First-principles data

homogeneous gas-phase protolytic reaction between MoF₆ and HBr producing MoBrF₅ and HF
functional: ωB97M-V//ωB97X-D3(BJ)
remark: this method missed its lab check on activation energies; part of the path wasn't followed, so the barrier may be higher
activation enthalpy ΔH‡ at 298 K for the singlet pathway from isolated reactants: 94.6 kJ/mol

gas-phase silylation Ni(tmeda)Cl2 + SiH4 → Ni(tmeda)(SiH3)Cl + HCl, tmeda: tetramethylethylenediamine
functional: r2SCAN-D4//ωB97X-D3(BJ)
remark: not checked against measurements
enthalpic barrier at 298 K from infinitely separated reactants along the triplet reaction path: 125.7 kJ/mol